{"compound": "initially bare Si-Co-Si-trilayer-terminated CoSi2(111) after adsorption of 0.9 Br per nm²", "system": "1.10 nm² supercell", "method": "rev-vdW-DF2//r²SCAN+rVV10", "work function [eV]": 5.16, "change in work function from the unmodified surface [eV]": -0.14}
{"compound": "clean AlN(10-10) slab", "system": "Hf atom (bonded to 4 N, and to 2 N of the surface) of intact adsorbed Hf(NMe2)4, surface concentration Γ = 0.59 nm⁻²", "method": "r²SCAN+rVV10", "remark": "partly dissociated, with a bond stretched by over 18%", "shortest bond length Hf-N [Å]": 2.04, "longest bond length Hf-N [Å]": 2.50, "shortest bond length Hf-N (to the surface) [Å]": 2.24, "longest bond length Hf-N (to the surface) [Å]": 2.32, "height above the adsorbate-free surface's top heavy atom [Å]": 1.7}
{"compound": "uncovered (111) face of iridium", "system": "band of the bend of CH bonded to two C and Ir (mixed with the C-C stretch of CH bonded to two C and Ir; the highest in wavenumber of 5 such; 2 modes per cell) at the reacting site before the step C5H5* + H* → CpH (earlier: CpH dissociates at a bond to H), 1.0 nm² surface cell", "method": "PBEsol", "remark": "such values missed their lab check in r2SCAN+rVV10", "harmonic wavenumber (intensity-weighted mean) [cm-1]": 1335}
{"compound": "4H-SiC", "system": "P_{C}–Mg_{Si} center, 4H polytype, charge -1, C3v symmetry, local vibrational mode: the 4th highest of 5, mostly of atoms other than the defect's Mg, 2-fold degenerate, in a phonon gap", "method": "r2SCAN", "remark": "its lab check passed, but had no case like this", "isotope shift of the harmonic wavenumber (²⁶Mg in place of ²⁴Mg at the defect's Mg) [cm-1]": -1.4}
{"compound": "clean Ru(0001) single-crystal surface", "system": "ordered monolayer of the phosphonic acid C10H6F17O3P (R-PO(OH)2 → RPO3H* + ½ H2, R = 1H,1H,2H,2H-perfluorodecyl), 2.27 molecules per square nanometre, with 1 in the computational cell", "method": "rev-vdW-DF2", "remark": "this kind of calculation missed its lab check", "monolayer thickness (from the uncoated surface's top atom to the molecules', not counting H) [Å]": 11.6}
{"compound": "amorphous oxide of In and Ga in the atomic ratio 1:2", "system": "O atom (bonded to 2 Ga; 3.30 Å from the defect) at an O vacancy holding one H (charge +1; as H on metal; the missing O was bonded to 3 Ga; nearest metals Ga at 1.9 Å, Ga at 2.3 Å, Ga at 2.7 Å, Ga at 2.9 Å and Ga at 2.9 Å)", "method": "r2SCAN", "remark": "such values missed their lab check; a learned potential made the glass", "quadrupole coupling C_Q of ¹⁷O [MHz]": -6.95, "field-gradient asymmetry η": 0.43}
{"compound": "hydroxylated monoclinic HfO2 (-111) with terminal and bridging OH densities of 2.3 and 2.3 nm⁻², after substitution of Cl for OH at 3.1 nm⁻²", "system": "one impact of a neutral 25 eV Ar atom, along the surface normal, aiming point 0.1 Å from the uppermost Hf atom, trajectory missing O at the top by 1.87 Å and Hf 1.0 Å below the top by 0.10 Å, 0 K slab, depth d > 0 below the host's highest atom, d < 0 above it", "method": "r²SCAN molecular dynamics", "remark": "the total energy wasn't well conserved; one trajectory, not a mean", "kinetic energy of the projectile (at 36.8 fs) [eV]": 3.77, "kinetic energy of the projectile (at 47 fs) [eV]": 10.58, "kinetic energy of the projectile (at 56 fs) [eV]": 10.98, "kinetic energy of the projectile (at 65 fs) [eV]": 11.06, "kinetic energy of the projectile (at 74 fs) [eV]": 11.05}
{"compound": "bare β-Ga2O3(010)", "system": "ordered monolayer of the sulfonic acid C6H6O3S (R-SO3H → RSO3* + H*, R = phenyl, H* on a surface anion), 2.91 molecules per square nanometre, with 2 in the computational cell", "method": "rev-vdW-DF2", "remark": "not checked against measurements; the uncoated surface has a lower, rebuilt form", "reaction energy per molecule (from the uncoated surface and the gas, negative if favourable) [eV]": -3.08, "reaction energy per area (from the uncoated surface and the gas, negative if favourable) [eV/nm²]": -9.0}
{"compound": "Ta on Hf's site near the interface of monoclinic HfO2(001) on amorphous SiO2", "system": "site 1.0 Å inside monoclinic HfO2, counted from interface 2, coordinated to 7 O", "method": "HISS", "remark": "one site in one model; shallow levels aren't counted", "stable charge with the Fermi level at the VBM of monoclinic HfO2 [e]": 1, "stable charge with the Fermi level at the CBM of monoclinic HfO2 [e]": -1}
{"compound": "rutile (TiO2)", "system": "point defect Ru_{Ti}, total magnetic moment 3 μB for q = +1 and 2 μB for q = 0, metastable configuration at q = +1", "method": "HSE06", "remark": "depends on the cell's size; such energies were too low in their lab check", "vertical emission energy if radiative (electron capture at charge +1) [eV]": 0.98, "vertical photoionization energy (electron release from charge 0) [eV]": 2.69}
{"compound": "the gas-phase protolysis Sn(CH3)F3 + HF → SnF4 + CH4", "method": "CCSD(T)//ωB97X-D3(BJ)", "reaction enthalpy at 298 K [kJ/mol]": -15.2}
{"compound": "wurtzite GaN", "system": "H_{i}–Li_{Ga} center, net charge -1 e", "method": "r2SCAN", "remark": "such values missed their lab check", "initial-state N 1s binding-energy shift from the perfect crystal (one atom 1.9 Å from the defect's centre) [eV]": 0.05, "initial-state N 1s binding-energy shift from the perfect crystal (mean over 3 atoms 2.1 Å from the defect's centre) [eV]": -1.40, "initial-state N 1s binding-energy shift from the perfect crystal (one atom 3.4 Å from the defect's centre) [eV]": -0.37}